Calculated properties

Crystal	Space group	measured	Theory	Result
Mg4N2S	Cmcm, #63	-	r²SCAN shifted to the HSE06 gap	refractive index along the a axis at 589 nm 2.45; refractive index along the b axis at 589 nm 2.41; index of refraction for c-polarized light (589 nm) 2.47
CsCdScO3	Cmcm, #63	-	r²SCAN shifted to the HSE06 gap	refractive index along the a axis at 589 nm 1.97; refractive index along the b axis at 589 nm 2.01; index of refraction for c-polarized light (589 nm) 1.96
BaAl2TeO6	C2/c, #15	-	r²SCAN shifted to the HSE06 gap	refractive index along the b axis at 589 nm 1.79; refractive index for 589 nm light polarised at an angle of 21° to the a-axis 1.82; refractive index at 38° from [001] at a wavelength of 589 nm 1.90
zirconium tetrachloride (ZrCl4)	Pca21, #29	-	r²SCAN+rVV10 shifted to the HSE06 gap	refractive index along the a axis at 589 nm 1.95; refractive index along the b axis at 589 nm 1.94; index of refraction for c-polarized light (589 nm) 1.98
Mn5VO8	C2/m, #12	-	r²SCAN+U shifted to the HSE06 gap	refractive index for 589 nm light polarised at an angle of 19° to the a-axis 2.25; refractive index at 28° from [001] at a wavelength of 589 nm 2.27; refractive index along the b axis at 589 nm 2.28
USnF6	P2/c, #13	-	r²SCAN+rVV10 shifted to the HSE06 gap	refractive index along the b axis at 589 nm 1.67; refractive index at 589 nm nearly normal to the bc plane 1.71; refractive index at 3° from [001] at a wavelength of 589 nm 1.73
HgIn2SnI4	C2/m, #12	-	r²SCAN+rVV10 shifted to the HSE06 gap	refractive index for 589 nm light polarised at an angle of 33° to the a-axis 3.34; refractive index at 55° from [001] at a wavelength of 589 nm 3.54; refractive index along the b axis at 589 nm 4.29
Ho2OSeF2	P63/m	-	r²SCAN shifted to the HSE06 gap	refractive index at 589 nm (E ⊥ c) 2.14; index of refraction for c-polarized light (589 nm) 2.27
ZnUSbO6	P-31c, #163	-	r²SCAN+U shifted to the HSE06 gap	refractive index at 589 nm (E ⊥ c) 2.11; index of refraction for c-polarized light (589 nm) 2.12
calcium fluoride (CaF2)	Pnma, #62	CaF2 (phase not stated): refractive index 1.434 (bulk value), refractive index 1.434 (polycrystal, at 587.6 nm, hot-pressed, Irtran 3)	r²SCAN shifted to the HSE06 gap	refractive index along the a axis at 589 nm 1.51; refractive index along the b axis at 589 nm 1.51; index of refraction for c-polarized light (589 nm) 1.52
CoGe2F6	C2/c, #15	-	r²SCAN+U shifted to the HSE06 gap	refractive index at 13° from [001] at a wavelength of 589 nm 1.65; refractive index along the b axis at 589 nm 1.67; refractive index for 589 nm light polarised at an angle of 28° to the a-axis 1.71
Rb3ErSc2Se6	C2/m, #12	-	r²SCAN+rVV10 shifted to the HSE06 gap	n(589 nm, E ⊥ ab) 2.39; refractive index along the b axis at 589 nm 2.59; refractive index along the a axis at 589 nm 2.59
CuSeCl	Cmce	-	r²SCAN+rVV10 shifted to the HSE06 gap	refractive index along the a axis at 589 nm 0.91; refractive index along the b axis at 589 nm 2.58; index of refraction for c-polarized light (589 nm) 0.37
K2In2RuO6	C2/m, #12	-	r²SCAN shifted to the HSE06 gap	refractive index for 589 nm light polarised at an angle of 32° to the a-axis 4.39; n(589 nm, E ⊥ ab) 1.86; principal refractive index at 589 nm (32° from b) 3.43
K2B2S5	Pnma, #62	-	r²SCAN+rVV10 shifted to the HSE06 gap	refractive index along the a axis at 589 nm 2.07; refractive index along the b axis at 589 nm 1.72; index of refraction for c-polarized light (589 nm) 2.20
LiZrO(PO4)	C2/c, #15	-	r²SCAN shifted to the HSE06 gap	refractive index n at 589 nm for polarisation normal to (100) 1.68; refractive index along the b axis at 589 nm 1.72; index of refraction for c-polarized light (589 nm) 1.83
CsSnIO6	P312, #149	-	r²SCAN shifted to the HSE06 gap	refractive index at 589 nm (E ⊥ c) 1.75; index of refraction for c-polarized light (589 nm) 1.71
SrYbI4	P2/m	-	r²SCAN+rVV10 shifted to the HSE06 gap	refractive index n at 589 nm for polarisation normal to (100) 1.87; index of refraction for c-polarized light (589 nm) 1.93; refractive index along the b axis at 589 nm 1.93
Pu(IO3)4	P42/n	-	r²SCAN+rVV10 shifted to the HSE06 gap	refractive index at 589 nm (E ⊥ c) 2.07; index of refraction for c-polarized light (589 nm) 2.16
YbY2S4	I-42d	-	r²SCAN shifted to the HSE06 gap	refractive index at 589 nm (E ⊥ c) 3.27; index of refraction for c-polarized light (589 nm) 3.63
La4Ti5O2S12	Amm2	-	r²SCAN shifted to the HSE06 gap	refractive index along the a axis at 589 nm 2.85; refractive index along the b axis at 589 nm 2.76; index of refraction for c-polarized light (589 nm) 2.70
Cs2CoNpO6	I4/mmm, #139	-	r²SCAN+U shifted to the HSE06 gap	refractive index at 589 nm (E ⊥ c) 2.70; index of refraction for c-polarized light (589 nm) 2.00
Na4CrTi3S8	R3m, #160	-	r²SCAN shifted to the HSE06 gap	refractive index at 589 nm (E ⊥ c) 3.54; index of refraction for c-polarized light (589 nm) 2.36
CuPdF4	Pc, #7	-	r²SCAN shifted to the HSE06 gap	refractive index at 20° from [001] at a wavelength of 589 nm 1.77; refractive index along the b axis at 589 nm 1.80; refractive index for 589 nm light polarised at an angle of 23° to the a-axis 1.85